compound	symmetry	system	method	energy of substitution [eV]
Fe$_3$Al$_2$Si$_3$	P$\bar{1}$	Pd substituting for Al (PdAl) (13-fold site), substitution level 1/8	DFT (r2SCAN)	1.45
MgRu$_2$Ge$_2$	I4/mmm	Ag substituting for Ru (AgRu), substitution level 1/10	DFT (PBEsol)	0.81